formula, symmetry, system, theory, remark, result
rhombohedral Hf₂MnV₃, R3̄m, -, HSE06 hybrid DFT, -, ΔEf 0.2 eV/atom
tetragonal Al₂MgSe₄, I4̄, -, PET-OMat-S (machine-learned potential), without LO-TO splitting, highest optical phonon frequency at Γ 364 cm⁻¹
tetragonal As₂Ga₄NSb, I4̄2m, under an applied pressure of 0.5 GPa, HSE06 hybrid DFT, -, calculated Eg 1.0 eV
CsKH2, R3m, -, HSE06 hybrid DFT, -, calculated lowest direct band-gap energy E_dir 3.680 eV; hole eff. mass (directional harmonic avg.) 0.905 m_e; Voigt–Reuss–Hill shear modulus 7.51 GPa; VRH Young's modulus 18.52 GPa; C11 22.02 GPa; C12 7.74 GPa
monoclinic Ba₂LaNbO₆, C2/m, -, SG4, -, "orientationally averaged electronic relative permittivity εr,∞ 4.914; static refractive index n(0) averaged over directions 2.217"
tetragonal BInTaTi₂, P4/mmm, -, HISS, -, calculated Eg 0.0 eV
hexagonal CsSe₄TlY₂, P6̄m2, -, TPSS, -, calculated lowest direct band-gap energy E_dir 2.496 eV
orthorhombic N₂NbZr₃, Amm2, -, HSE06 hybrid DFT, -, calculated Eg 0.0 eV
orthorhombic CN₄Sn₂, Aea2, -, MS0, doubtful, conduction-band effective mass 0.59 m_e
In2GaPAs2, I-4m2, -, DFT (PBEsol), doubtful: the gap is so narrow that the bands may be crossed or inverted, calculated Eg 0.0 eV
cubic GeRu, Pm3̄m, -, WC, -, V/N 14 Å³ per atom
RbCsTe, P4/nmm, -, DFT (PBEsol), -, hole eff. mass (directional harmonic avg.) 1.420 m_e; Voigt–Reuss–Hill shear modulus 4.94 GPa; VRH Young's modulus 12.82 GPa; C11 16.46 GPa; C12 4.44 GPa